Simulation summary

KCu<sub>2</sub>S<sub>2</sub> (Pnnm, #58); rev-vdW-DF2; volume 22.9 Å³/atom